crystal & system & theory & remark & number of contacts per unit area between film Ti and electrode O atoms [per nm²] & shortest distance from a film titanium atom to an electrode oxygen atom [Å] & mean separation of film Ti and electrode O atoms in contact across the interface [Å] & number of contacts per unit area between film O and electrode Ir atoms [per nm²] & shortest distance from a film oxygen atom to an electrode iridium atom [Å] & mean separation of film O and electrode Ir atoms in contact across the interface [Å] \\
\hline
a shorted capacitor of tetragonal (P4mm) PbTiO3 (001) between O-ended IrO2(110) electrodes & 11 cation planes thick, ending in TiO2, rutile IrO2 strained to fit the film, abrupt single-domain model, at the interface that the polarization points toward & r2SCAN+rVV10 & not checked against measurements; an electrode reconstructed; the film reconstructed here & 8.0 & 1.85 & 1.99 & 4.0 & 1.99 & 2.04 \\